DFT results

Crystal  Case  Theory  Remark  Initial-state indium 1s core-electron binding energy minus its mean value in the film without defects [eV]  Defect-induced initial-state shift in the In 1s binding energy of the same atom [eV]
glassy InGaZnO4  In atom (bonded to 6 O; 3.62 Å from the defect) at interstitial H (charge -1; as H on metal; nearest metals Zn at 1.7 Å, Zn at 1.7 Å, In at 2.6 Å, Ga at 3.3 Å and Zn at 3.3 Å)  DFT (r2SCAN)  not checked against measurements; a learned potential made the glass; usually not the lowest form at this charge; without the cell's charged background, about 0.2 eV higher per unit of positive charge; with the core hole its sign may differ  -0.19  0.01